sodium peroxide [Immm], (010) slab, 12.1 Å thick film
functional: r2SCAN
electron affinity: 2.13 eV

Mn5BeTe6 [Cm]
functional: HSE06
remark: not the ground state
energy of formation: -0.66 eV per atom

Sc$_{4}$GeC$_{2}$Bi [P$\bar{6}$m2]
functional: SOGGA
density of states within about 0.4 eV of the Fermi level: 0.303 states/eV per atom

Ba$_{2}$AuO$_{2}$I [R$\bar{3}$m], (11$\bar{2}$0) slab, 6.5 Å thick film
functional: MACE-MPA-0 (machine-learned potential)
surface energy: 0.46 J/m²

UCuPO [P4/nmm], Ni replacing Cu (Ni$_\text{Cu}$), 1 of 8 replaced
functional: PBEsol
lattice constant a: 3.698 Å
lattice constant c: 8.098 Å
mean distance from the doped site to its 8 nearest neighbours: 2.454 Å
change in volume per atom: -0.671 %

Pb3SnSe2Te2 [P4mm], neutral Sn-on-Pb antisite (site 2 of 3), 32-atom cell
functional: r²SCAN+rVV10
mean outward shift of the defect site's first shell of neighbours: -0.039 Å
largest shift of a host atom: 0.078 Å

CuBC4N4 [P-43m], Zn substituting for C, 1 in 16
functional: r²SCAN+rVV10
calculated gap between filled and empty levels: 1.467 eV

W₂ReS₃Se₃ [Cm], sheet, layer number N = 1
functional: LDA
density of states within about 0.2 eV of the Fermi level: 0.526 states/eV per atom